Calculated properties

1. CdHgSSe (space group P3m1): MACE-MPA-0 (machine-learned potential) bulk modulus 43 GPa
2. hcp La (space group P63/mmc), -1.6% biaxial strain in the (0001) plane: revPBE+D3(BJ) (remark: without LO-TO splitting) highest zone-center phonon frequency 88 cm-1
3. TaMoC2 (space group P4/mmm): AM05 lowest optical phonon at the zone centre (negative if imaginary) 142.6 cm⁻¹
4. AgIn (space group R-3m): MACE-MPA-0 (machine-learned potential) energy relative to the P4mm structure 5.22 meV/atom
5. KHgSb (space group P6_3/mmc), -4.5% [1-100] uniaxial strain: DFT (PBE) volume 36.4 Å³/atom
6. KNaBr2 (space group P-3m1), on the lattice of KAgBr2: DFT (PBEsol) theoretical band gap 4.37 eV
7. KBe2BO3F2 (space group R32), relaxed from C2: SevenNet-0 (machine-learned potential) formation energy -2.87 eV/atom
8. SrAl2Ge2 (space group P-3m1): r2SCAN meta-GGA density of states within about 0.2 eV of the Fermi level 0.062 states/eV per atom
9. KLaHf2O6 (space group Pmm2): PET-OMat-S (machine-learned potential) (remark: without LO-TO splitting) highest zone-center phonon frequency 755 cm-1
10. Ge2BiSb3S8 (space group Cm): rev-vdW-DF2 formation energy -0.35 eV/atom
11. LiLaW2Se8 (space group I-4): DFT (PBEsol) mean electron effective mass 0.79 m_e
12. Cu2ZnO4 (space group I4_1/a): DFT (PBEsol) lattice constant a 5.950 Å, lattice constant c 8.052 Å, density 5.975 g/cm³, mean distance to the nearest neighbour 1.870 Å